Computed values

## ordered Mg0.75Zn0.25O in #65, -0.8% uniaxial strain along [010]
LAK results
electron effective mass m*: 0.33 mₑ

## ordered PbS0.25Se0.25Te0.5 in #25, -0.8% biaxial strain in the (010) plane
GGA-PBEsol results
cell volume per atom: 29.7 Å³/atom